{"formula": "W(CH₃)₆(g) + 2 SiH₃N(CH₃)₂(g) → WSi₂(s) + 2 CH₃NCH₂(g) + 4 H₂(g) + 6 CH₃(g)", "xc": "rev-vdW-DF2", "remark": "this method missed its lab check, putting depositions too far uphill", "reaction energy (electronic) [eV]": 9.14, "Gibbs reaction energy at 200 °C, all gases at 1 bar each [eV]": 2.13, "Gibbs reaction energy at 300 °C, all gases at 1 bar each [eV]": 0.89, "Gibbs reaction energy at 400 °C, all gases at 1 bar each [eV]": -0.35}
{"formula": "bixbyite In2O3", "sg": "Ia-3", "case": "interstitial Cl", "xc": "r2SCAN meta-GGA", "net atomic charge of Cl from Bader analysis, defect charge state +3 [e]": 0.73, "net atomic charge of Cl from Bader analysis, defect charge state +1 [e]": 0.12, "net atomic charge of Cl from Bader analysis, defect charge state 0 [e]": -0.48, "net atomic charge of Cl from Bader analysis, defect charge state -1 [e]": -0.63}
{"formula": "rutile-type TiO₂", "case": "(101) film at 0% biaxial strain, space group I212121, the ideal rutile cell's axes", "xc": "DFT (PBEsol)", "remark": "the same calculation in r2SCAN+rVV10 missed its lab check; its symmetry isn't settled; r2SCAN+rVV10 missed a lab check of how strain shifts anatase's soft mode; undoped rutile TiO2 comes out much too soft", "frequency of the soft mode polarized along a [cm-1]": 105, "wavenumber of the soft transverse optical phonon polarised along b [cm-1]": 105, "polar soft-mode frequency ωSM along c [cm-1]": 74, "proportion of the ionic dielectric response along a arising from the soft phonon": 0.33, "relative contribution of the soft mode to the lattice dielectric constant along b": 0.65, "soft-mode dielectric strength normalised to the sum over all polar phonons (E ∥ c)": 0.99}
{"formula": "alpha-quartz silica", "case": "pair made of the oxygen self-interstitial and germanium at the silicon position, charge state +2, C1 symmetry", "xc": "PBEsol at r2SCAN's lattice", "d(O–O) at the defect [angstrom]": 1.235}
{"formula": "clean Si(001)-2×1, calculated in a cell of four dimers", "case": "reaction Si2H6(g) → SiH3* + SiH3* (dissociative adsorption; the two halves go to facing atoms of two dimer rows) at whichever two nearby dimer atoms give the lowest path (bare Si and bare Si), 1.18 nm² supercell", "xc": "RPBE//r2SCAN+rVV10", "remark": "not checked against measurements", "ΔE_ads before reaction (negative if bound) [eV]": 0.14, "energy change from the separated reactants to the product, at the best site located [eV]": -1.77}
{"formula": "H interstitial in an amorphous Ga-Zn mixed oxide (Ga:Zn = 1:5 by moles of metal)", "case": "S2 (150-atom structural model)", "xc": "HSE06 (relaxed in HSE06)", "remark": "a learned potential made the glass; the activation energy is too high, to judge by measurements", "long-range Em from the lowest-energy site in the +1 charge state [eV]": 1.35}
{"formula": "amorphous In-Ga-Zn-O (In:Ga:Zn = 2:2:1)", "case": "13 non-hydroxyl O atoms (those within 4 Å of the defect) at interstitial H (charge +1; as a hydroxyl; nearest metals Ga at 2.5 Å, Zn at 2.6 Å, In at 2.8 Å, In at 2.8 Å and In at 3.0 Å)", "xc": "r2SCAN meta-GGA", "remark": "not checked against measurements; a learned potential made the glass; without the cell's charged background, about 0.2 eV higher per unit of positive charge", "initial-state ⟨EB(defect) − EB(no defect)⟩ for the O 1s level of the same atoms [eV]": 0.13}
{"formula": "In-doped wurtzite Al₀.₇₅Sc₀.₂₅N with In on 8.33% of cation sites", "case": "no applied stress, one quasirandom Al₃₂Sc₁₂In₄N₄₈ supercell, single-domain homogeneous reversal by way of the h-BN-type structure", "xc": "r2SCAN meta-GGA", "remark": "the same calculation in r2SCAN+rVV10 missed its lab check; real films switch at far lower fields", "intrinsic coercive field for forward switching, from the steepest slope of the energy path [MV/cm]": 20.9, "Ec (intrinsic, max. path slope, backward) [MV/cm]": 19.8}
{"formula": "Bi-for-S substitution in a freestanding 2H-phase MoS₂ monolayer", "xc": "r2SCAN+rVV10", "remark": "such values missed their lab check", "(0/+) defect level above the top of the valence band [eV]": -0.04, "(0/+) defect level below the bottom of the conduction band [eV]": 1.81, "position of the +1/0 defect transition level relative to E_vac [eV]": -6.20, "(−/0) defect level above the top of the valence band [eV]": 0.88, "(−/0) defect level below the bottom of the conduction band [eV]": 0.89, "position of the 0/-1 defect transition level relative to E_vac [eV]": -5.28}
{"formula": "gaseous PtOF⁺", "case": "triplet, cation of: fluorooxoplatinum", "xc": "ωB97M-V//ωB97X-D3(BJ)", "remark": "the singlet is spin-contaminated, so the true gap is probably about twice this", "electronic energy difference (singlet minus triplet) [eV]": 0.17}
{"formula": "OH-terminated m-HfO₂(1̄11) (terminal OH: 2.3 nm⁻², bridging OH: 2.3 nm⁻²)", "case": "O atom (bonded to H and O; donating an H bond to O) of intact adsorbed H2O2, adsorbate coverage of 0.76 per nm²", "xc": "r2SCAN ΔSCF on r2SCAN+rVV10 geometries", "remark": "its lab check passed, but had no case like this; less sure, as electrons probably drifted into a level that the hole pulls down", "binding energy Eb of the oxygen 1s level with respect to the vacuum level of the surface without adsorbates (calibrated to one measured line) [eV]": 538.46, "ΔEB(O 1s) relative to the substrate line [eV]": 3.25, "final-state relaxation term in BE(O 1s) − BE(substrate O 1s) [eV]": 1.40}
{"formula": "free pair of neutral helium and scandium atoms", "case": "lowest-energy electronic solution found, classical scattering integral over the repulsive part of the pair potential, energy as ECM", "xc": "scalar-relativistic PBE0", "remark": "not checked against measurements", "σm at 100 eV [Å²]": 1.27, "σm at 300 eV [Å²]": 0.578, "σm at 1000 eV [Å²]": 0.211, "σm at 3000 eV [Å²]": 0.0647}
{"formula": "W in place of Hf at the 180° domain wall on (010) in polar orthorhombic (Pca21) HfO2", "case": "with the tetragonal pattern reversed and the polar layers in register, which is locally Pbca, charge +2, defect at (0, 0, 0) of the non-polar parent's cell, one defect per 106 Å² of wall", "xc": "r2SCAN+rVV10", "distance from W to its nearest bonded neighbor at the lowest-energy domain-wall site [angstrom]": 1.83, "net Bader charge of W at its preferred position at the wall [e]": 3.15, "minimum W bond length in the lower-energy domain [angstrom]": 1.83, "Bader charge on W in the energetically favoured domain [e]": 3.15}
{"formula": "AlNiZr", "sg": "P6̄2m", "case": "r2SCAN-optimized geometry", "xc": "r2SCAN with spin–orbit coupling + Boltzmann transport with a constant mean free path", "remark": "not checked against measurements", "orbital magnetoresistance with the field perpendicular to the current (three-axis average, field × mean free path = 100 T nm) [%]": 0.93, "orbital magnetoresistance with the field perpendicular to the current (three-axis average, field × mean free path = 1000 T nm) [%]": 27, "three-axis-averaged longitudinal orbital magnetoresistance at Bλ = 100 T·nm [%]": 0.38, "three-axis-averaged longitudinal orbital magnetoresistance at Bλ = 1000 T·nm [%]": 14}
{"formula": "amorphous In-Zn oxide (In:Zn = 2:1)", "case": "O atom (bonded to 3 In and 1 Zn; 2.18 Å from the defect) at interstitial H (charge -1; as a hydroxyl; nearest metals Zn at 2.6 Å, In at 2.7 Å, In at 2.8 Å, Zn at 2.9 Å and In at 3.1 Å)", "xc": "r2SCAN meta-GGA", "remark": "such values missed their lab check; a learned potential made the glass; it may ionize in a larger cell; metals trap two of the electrons, and in HSE06 such forms are almost never as stable as charge +1", "¹⁷O QCC (C_Q) [MHz]": 3.91, "EFG asymmetry parameter η": 0.61}
{"formula": "amorphous In-Ga-Zn oxide (In:Ga:Zn = 1:4:1)", "case": "O atom (neighbours Ga at 1.88 Å (which has 4 O), Ga at 2.00 Å (5 O), Ga at 2.14 Å (6 O); 2.95 Å from the defect) at an O vacancy (charge +1; the missing O was bonded to 1 In and 1 Ga; nearest metals Ga at 1.9 Å, In at 1.9 Å, Ga at 2.7 Å, Zn at 3.0 Å and Ga at 3.6 Å)", "xc": "LAK on r2SCAN geometries", "remark": "not checked against measurements; a learned potential made the glass; this form is never the stable one in HSE06", "isotropic component of the ¹⁷O hyperfine tensor [MHz]": -31.4, "principal ¹⁷O HFCC (smallest in magnitude) [MHz]": -23.0, "¹⁷O hyperfine coupling Ayy (intermediate-magnitude principal value) [MHz]": -23.2, "principal ¹⁷O hyperfine coupling constant of largest magnitude [MHz]": -47.9}
{"formula": "copper dialuminide (CuAl₂)", "sg": "I4/mcm", "case": "solute Co atoms, chemical-potential range limited by precipitation of the pure elements or by vacancies forming spontaneously, without other compounds as competing phases", "xc": "RPBE on r2SCAN geometries", "remark": "the same calculation in r2SCAN missed its lab check; this route is in doubt", "equilibrium activation energy Q for diffusion via Al vacancies in the Cu-rich limit, measured from its lowest-energy site [eV]": 2.85, "activation energy for Al-vacancy-mediated diffusion at equilibrium under Al-rich conditions, referenced to the most stable site [eV]": 3.75}
{"formula": "amorphous In-Ga-Zn oxide (In:Ga:Zn = 1:1:2)", "case": "O atom (neighbours Ga at 1.80 Å (which has 4 O), Zn at 1.87 Å (4 O), Zn at 1.96 Å (3 O); 2.47 Å from the defect) at an O vacancy holding one H (charge +1; as H on metal; the missing O was bonded to 1 In, 1 Ga and 2 Zn; nearest metals In at 2.0 Å, Zn at 2.3 Å, Zn at 2.4 Å, Ga at 2.7 Å and Zn at 3.5 Å)", "xc": "r2SCAN ΔSCF", "remark": "not checked against measurements; a learned potential made the glass; includes a lasting rearrangement of the glass; without the cell's charged background, about 0.2 eV higher per unit of positive charge", "ΔBE(O 1s) relative to the O mean in the defect-free film [eV]": 0.27}
{"formula": "hexagonal La2O3", "sg": "P-3m1", "case": "Cu on La's site, in its lowest form at each charge", "xc": "HSE06 hybrid DFT", "remark": "not checked against measurements", "P_min (q = 0), lowest principal value of the elastic dipole tensor Pij (P > 0 for expansion) [eV]": -7.1, "intermediate eigenvalue of the elastic dipole tensor in charge state 0 (positive for lattice expansion) [eV]": -1.2, "maximum eigenvalue of the elastic dipole tensor Pij for q = 0 (positive = expansive) [eV]": 3.2}
{"formula": "gas-phase dissociative ionization e⁻ + Cu(acac)(C2H4) → Cu(acac)⁺ + C2H4 + 2 e⁻", "case": "acac: acetylacetonato", "xc": "ωB97M-V//ωB97X-D3(BJ)", "remark": "not checked against measurements; the double hybrid and the other functionals disagree", "thermodynamic energy threshold E_thr at 0 K [eV]": 9.23}
{"formula": "low-density amorphous InGaZnO₄ (5.53 g/cm³)", "case": "O atom (bonded to 2 In and 1 Ga; 3.90 Å from the defect) at interstitial H (charge -1; as a hydroxyl; nearest metals Ga at 2.4 Å, In at 2.8 Å, In at 2.8 Å, Ga at 2.9 Å and Zn at 2.9 Å)", "xc": "r2SCAN meta-GGA", "remark": "not checked against measurements; a learned potential made the glass; it may ionize in a larger cell; metals trap two of the electrons, and in HSE06 such forms are almost never as stable as charge +1; includes a lasting rearrangement of the glass; without the cell's charged background, about 0.2 eV higher per unit of positive charge; with the core hole its sign may differ", "O 1s binding energy shift in the initial-state approximation, relative to the O mean in the pristine film [eV]": -0.27, "O 1s binding energy shift in the initial-state approximation, relative to the same atom without the defect [eV]": 0.06}
{"formula": "a 5-atom Fe cluster on graphene", "case": "lowest form found, unreacted with the surface", "xc": "r2SCAN+rVV10", "remark": "this method missed its lab check", "Eb/n relative to isolated adatoms (positive = attractive) [eV]": 1.77, "ΔE for detaching one adatom to infinite separation on the surface [eV]": 2.69, "formation energy per atom relative to the bulk metal [eV]": 2.46, "Eb/n relative to isolated gas-phase atoms (positive = bound) [eV]": 2.42, "dissociation energy into adsorbed 3-atom and 2-atom clusters [eV]": 3.55}
{"formula": "copper (Cu)", "sg": "Fm3̄m", "case": "(111) ISF, 2% in-plane biaxial tension (strain)", "xc": "LDA on r2SCAN geometries", "remark": "not checked against measurements", "fault energy per unit area [mJ/m²]": 59.1}
{"formula": "amorphous In-Ga-Zn-O (In:Ga:Zn = 2:1:1)", "case": "Zn atom (neighbours O at 1.89, 1.96, 2.03 and 2.20 Å; nearest metal Zn at 2.76 Å), non-defective cell, melt-quench realization 4", "xc": "HSE06 ΔSCF on r2SCAN geometries", "remark": "not checked against measurements; a learned potential made the glass", "ΔBE(Zn 2p) relative to the Zn mean in the defect-free film [eV]": 0.08}
{"formula": "amorphous In-Ga-Zn oxide (In:Ga:Zn = 1:3:6)", "case": "O atom (bonded to 1 In and 3 Zn at 1.92 to 2.12 Å), defect-free, quenched sample 3", "xc": "LAK on r2SCAN geometries", "remark": "such values missed their lab check; a learned potential made the glass", "¹⁷O QCC (C_Q) [MHz]": 2.77}
{"formula": "perovskite-phase KTaO₃", "case": "pseudomorphic (001) layer, in-plane strain εxx = εyy = -2%, P4mm, pseudocubic axes b ≥ a, one domain, constant-strain conditions at 0 K", "xc": "r2SCAN+rVV10 with PBEsol's Born charges and ε∞", "remark": "this method missed its lab check; the cell is polar, so this may be a frozen ferroelectric's response; r2SCAN+rVV10 missed a lab check of how strain shifts anatase's soft mode; the soft mode is very sensitive to the pseudopotentials", "out-of-plane induced polarization at 1 MV/cm (softer sense) [μC/cm²]": 2.93, "stored energy density U (E = 1 MV/cm, out of plane, softer polarity) [J/cm³]": 1.55}
{"formula": "gaseous SiF(NH3)", "case": "name: amminefluorosilicon", "xc": "binary-encounter-Bethe (BEB) theory on Hartree-Fock orbitals with an ωB97M-V threshold", "remark": "not checked against measurements", "total electron impact ionisation cross-section at 50 eV [Å²]": 7.73, "total electron impact ionisation cross-section at 70 eV [Å²]": 7.93, "total electron impact ionisation cross-section at 100 eV [Å²]": 7.60, "total electron impact ionisation cross-section at 200 eV [Å²]": 5.98, "total electron impact ionisation cross-section at 500 eV [Å²]": 3.53, "total electron impact ionisation cross-section at 1000 eV [Å²]": 2.15}
{"formula": "cassiterite (tin dioxide)", "case": "phosphorus in an interstitial position", "xc": "DD-RSH-CAM + a hydrogenic model with r2SCAN's band mass", "remark": "a lower state may be missing; the host's gap may be too wide; this method missed its lab check", "(2+/3+) defect level above the top of the valence band [eV]": 3.92, "(2+/3+) defect level below the bottom of the conduction band [eV]": 0.22, "(+/2+) defect level above the top of the valence band [eV]": 4.04, "(+/2+) defect level below the bottom of the conduction band [eV]": 0.10, "(0/+) defect level above the top of the valence band [eV]": 4.12, "(0/+) defect level below the bottom of the conduction band [eV]": 0.03}
{"formula": "amorphous In-Ga oxide (In:Ga = 2:1)", "case": "In atom (bonded to 5 O; 3.95 Å from the defect) at interstitial H (charge -1; as H on metal; nearest metals In at 1.9 Å, In at 2.0 Å, In at 2.4 Å, Ga at 2.7 Å and Ga at 3.2 Å)", "xc": "r2SCAN meta-GGA", "remark": "such values missed their lab check, which had only other elements; a learned potential made the glass; usually not the lowest form at this charge", "quadrupole coupling constant C_Q of ¹¹⁵In [MHz]": -268, "EFG asymmetry parameter η": 0.68}
{"formula": "m-zirconia", "case": "lithium at the zirconium position, ground-state structure at each charge state q", "xc": "r2SCAN meta-GGA", "remark": "a doubtful state; not checked against measurements", "(−/0) defect level above the top of the valence band [eV]": 0.83, "pressure coefficient of the (0/-1) transition level relative to the valence band maximum [meV/GPa]": -4, "pressure dependence of the (0/-1) level depth below EC, d(EC − ET)/dP [meV/GPa]": 5}
{"formula": "bare C54-TiSi2(001)", "case": "surface Ti atom (bonded to 7 Si, and to O of the adsorbate; level with the adsorbate-free surface's top heavy atom; one of 2 alike) beside reacted H2O2 (split into OH (on Ti) and OH (on Si and Ti)), coverage 0.64 per nm²", "xc": "PBEsol ΔSCF on r2SCAN+rVV10 geometries", "remark": "its lab check passed, but had no case like this; the thin slab distorts; the surface is metastable, as it has a lower form; its calibration, in a metal, may not carry over; other products may be lower", "Ti 2p3/2 binding energy (referenced to the Fermi level, calibrated to one measured line) [eV]": 454.03}
{"formula": "the reaction NiCl2* + H* → NiCl* + HCl* on Ni/Si-terminated NiSi(111)", "xc": "optB88-vdW//rev-vdW-DF2", "remark": "this method puts whole depositions too far uphill", "ΔEr (each adsorbed species calculated separately) [eV]": 1.16}